When TlV4O8 in Cm is calculated with r²SCAN+U, the ρ is 6.01 g/cm³ and the decomposition energy (negative if stable) is 2 meV/atom.
We ran r2SCAN on TiAl3-type TaGa₃ and found that its ρ is 10.41 g/cm³, its decomposition energy (negative if stable) is 5 meV/atom, its atomisation energy per atom is 4.32 eV per atom and its density of states at the Fermi level is 0.16 per eV per atom.
When Ti₃CO in C2/c is calculated with r2SCAN, the ρ is 4.89 g/cm³, the decomposition energy (negative if stable) is 70 meV/atom, the atomisation energy per atom is 6.47 eV per atom and the density of states at the Fermi level is 0.59 per eV per atom.
When BaYSi4N7 (P63mc) is measured, the density is 4.634 g/cm³ (powder, from X-ray cell). When BaYSi₄N₇ in P6₃mc is calculated with r²SCAN+rVV10, the ρ is 4.65 g/cm³, the decomposition energy (negative if stable) is -21 meV/atom and the atomisation energy per atom is 6.12 eV per atom.
As measured, ThPb (tetragonal, related to α-ThSi2, I41/amd) has a density of 12.51 g/cm³ (X-ray density, X-ray powder diffraction). When ThPb in Fm3̄m is calculated with r2SCAN, the ρ is 10.71 g/cm³, the atomisation energy per atom is 4.86 eV per atom and the density of states at the Fermi level is 0.241 per eV per atom.
We ran r2SCAN on Ti₂Sn₃ in Cmce and found that its ρ is 7.15 g/cm³, its decomposition energy (negative if stable) is -12 meV/atom, its atomisation energy per atom is 4.10 eV per atom and its density of states at the Fermi level is 0.40 per eV per atom.
We ran r2SCAN on EuNi₂Ga₃ in P6/mmm and found that its ρ is 8.23 g/cm³, its decomposition energy (negative if stable) is 75 meV/atom, its atomisation energy per atom is 3.81 eV per atom and its density of states at the Fermi level is 0.85 per eV per atom.
We ran r2SCAN on cubic potassium aluminate and found that its ρ is 2.56 g/cm³, its decomposition energy (negative if stable) is 80 meV/atom and its atomisation energy per atom is 5.26 eV per atom.
When MoMnPt₆ in P4/mmm is calculated with r2SCAN, the ρ is 18.09 g/cm³, the decomposition energy (negative if stable) is 14 meV/atom, the atomisation energy per atom is 5.77 eV per atom and the density of states at the Fermi level is 0.54 per eV per atom.
We ran r2SCAN on MnNi2 in Cmmm and found that its ρ is 8.30 g/cm³, its decomposition energy (negative if stable) is 40 meV/atom, its atomisation energy per atom is 4.36 eV per atom and its density of states at the Fermi level is 0.54 per eV per atom.
We ran r2SCAN on Ni3PdSi4 in P21/m and found that its ρ is 6.48 g/cm³, its decomposition energy (negative if stable) is 32 meV/atom, its atomisation energy per atom is 5.05 eV per atom and its density of states at the Fermi level is 0.27 per eV per atom.
We ran r2SCAN on MgBeTe₂ in I4̄2d and found that its ρ is 4.32 g/cm³, its decomposition energy (negative if stable) is 39 meV/atom and its atomisation energy per atom is 3.24 eV per atom.
We ran r²SCAN+U on In₃VO₆ in Ia3̄ and found that its ρ is 6.56 g/cm³ and its decomposition energy (negative if stable) is 33 meV/atom.
Experimentally, TiO(SO4)·H2O (P212121) has a density of 2.71 g/cm³ (orthorhombic). We ran r²SCAN+rVV10 on TiO(SO₄)·H₂O in P2₁2₁2₁ and found that its ρ is 2.81 g/cm³, its decomposition energy (negative if stable) is -8 meV/atom and its atomisation energy per atom is 4.90 eV per atom.
When PbTi₂O₆ in C2/m is calculated with r2SCAN, the ρ is 6.10 g/cm³, the decomposition energy (negative if stable) is 17 meV/atom and the atomisation energy per atom is 5.77 eV per atom.
When LaPt2Si2 in P4/nmm is calculated with r2SCAN, the ρ is 10.62 g/cm³, the decomposition energy (negative if stable) is -83 meV/atom, the atomisation energy per atom is 6.11 eV per atom and the density of states at the Fermi level is 0.49 per eV per atom.
We ran r2SCAN on MnFe₂Ge₃ in Cmmm and found that its ρ is 7.23 g/cm³, its decomposition energy (negative if stable) is 54 meV/atom, its atomisation energy per atom is 4.07 eV per atom and its density of states at the Fermi level is 0.43 per eV per atom.
When Nb₄CoPt₃ in Pmm2 is calculated with r2SCAN, the ρ is 13.27 g/cm³, the decomposition energy (negative if stable) is 62 meV/atom, the atomisation energy per atom is 6.44 eV per atom and the density of states at the Fermi level is 0.66 per eV per atom.
We ran r²SCAN+rVV10 on Ag2HgSnTe3S in Cm and found that its ρ is 6.44 g/cm³, its decomposition energy (negative if stable) is 46 meV/atom and its atomisation energy per atom is 2.81 eV per atom.
When nickel orthotitanate in Fd3̄m is calculated with r²SCAN+U, the ρ is 5.23 g/cm³ and the decomposition energy (negative if stable) is 3 meV/atom.
We ran r²SCAN+U on Li₄Ti₇O₁₆ in Pnnm and found that its ρ is 3.55 g/cm³ and its decomposition energy (negative if stable) is 17 meV/atom.
When Ni₆Si₂B in P6̄2m is calculated with r2SCAN, the ρ is 7.73 g/cm³, the decomposition energy (negative if stable) is -16 meV/atom, the atomisation energy per atom is 5.29 eV per atom and the density of states at the Fermi level is 0.41 per eV per atom.
We ran r2SCAN on Bi₃FeO₆ in Cmc2₁ and found that its ρ is 8.43 g/cm³, its decomposition energy (negative if stable) is 65 meV/atom and its atomisation energy per atom is 4.18 eV per atom.
When LaRu₂Si in Cmcm is calculated with r2SCAN, the ρ is 8.06 g/cm³, the decomposition energy (negative if stable) is 16 meV/atom, the atomisation energy per atom is 5.93 eV per atom and the density of states at the Fermi level is 0.56 per eV per atom.